When Co8BC3 in C2/m is calculated with DFT (PBEsol) (remark: doubtful: it relaxed to a cell whose proportions differ from the given one's by over 8%), the Co2C–Co2B mixing energy (Pnnm endmembers as reference) is 15.38 meV per atom, the Poisson's ratio from the Hill-averaged bulk and shear moduli is 0.334, the polycrystalline longitudinal elastic wave velocity vl is 7.193 km/s, the aggregate shear-wave velocity VS is 3.588 km/s and the ΘD (elastic) is 578.9 K.
We ran r2SCAN meta-GGA on Co8B3C in C2/m (remark: doubtful: the cell and its end members may not have kept one structure) and found that its Co2C–Co2B mixing energy (Pnnm endmembers as reference) is 68.82 meV per atom.